Simulation summary

formula	system	functional	remark	E_removal (easiest site found, any ligands from the surface) [eV]
GaN(10-10) with 6.1 × 10¹⁴ OH cm⁻² replaced by Br, starting from one OH per top Ga and one H per top N	removal of one surface atom as GaBr3(g), A = 0.99 nm² per surface cell	RPBE//r2SCAN+rVV10	not checked against measurements; an upper bound	2.36
Ge(100)-(2×1), with one H on each dimer atom, after replacing 1.6 H per nm² by Cl	removal of one surface atom as GeCl(g), 1.28 nm² cell	rev-vdW-DF2//r2SCAN+rVV10	not checked against measurements; an upper bound	4.42
a-Si2N2O surface with 1.7 NH2, 3.4 OH and 3.4 NH per nm², after 6.8 HF per nm² have adsorbed	removal of one surface atom as H2O(g), A = 1.18 nm² per surface cell	RPBE//r2SCAN+rVV10	not checked against measurements; a rebuilt layer, which a real surface needn't reach; an upper bound; one patch of a glass that a learned potential made; the starting surface has a lower form	0.36
diamond(111), with one H on each top C atom, after adsorbing 4.6 H per nm²	removal of one surface atom as CH4(g), A = 0.88 nm² per surface cell	rev-vdW-DF2//r2SCAN+rVV10	not checked against measurements; a rebuilt layer, which a real surface needn't reach; an upper bound	2.50